DFT results

amorphous InGaZnO$_{4}$ (a-InGaZnO$_{4}$), O atom (bonded to 3 In and 1 Zn; 2.76 Å from the defect) at an O vacancy holding two H (charge 0; as two H on metals; the missing O was bonded to 3 In and 1 Zn; nearest metals In at 2.1 Å, In at 2.3 Å, Zn at 2.3 Å, In at 2.4 Å and Zn at 2.9 Å) / DFT (r2SCAN) (remark: such values missed their lab check; a learned potential made the glass; includes a lasting rearrangement of the glass) / ¹⁷O quadrupolar coupling constant C_Q 1.57 MHz / EFG asymmetry parameter η 0.54